[r²SCAN] Mg6Ni2Rh in Immm: volume = 16.9 Å³/atom